{"compound": "MgGeS3", "space_group": "Pnma", "method": "r2SCAN", "cell volume per atom [Å^3/atom]": 18.3}
{"compound": "Hf3FeRh2", "space_group": "P4/mmm", "system": "+2.4% biaxial strain in the (001) plane", "method": "r2SCAN", "cell volume per atom [Å^3/atom]": 17.0}
{"compound": "AuBi3O6", "space_group": "P2/m", "method": "SevenNet-l3i5+D3(BJ) (machine-learned potential)", "cell volume per atom [Å^3/atom]": 15.3}
{"compound": "Ga7InSe6Te2", "space_group": "P3m1", "method": "BEEF-vdW", "cell volume per atom [Å^3/atom]": 29.7}
{"compound": "CuGePSe", "space_group": "R3m", "system": "-0.75% biaxial strain in the (10-10) plane", "method": "SevenNet-l3i5 (machine-learned potential)", "cell volume per atom [Å^3/atom]": 20.8}
{"compound": "As5BGa2In2", "space_group": "Imm2", "system": "Imm2 order with 60% unlike pairs", "method": "PET-OMAD-S+D3(BJ) (machine-learned potential)", "cell volume per atom [Å^3/atom]": 22.0}
{"compound": "AcLi2NaP2", "space_group": "P-3m1", "system": "+1.6% uniaxial strain along [0001]", "method": "PBEsol", "cell volume per atom [Å^3/atom]": 20.0}
{"compound": "CaCdV2O7", "space_group": "C2", "method": "r2SCANh", "cell volume per atom [Å^3/atom]": 14.3}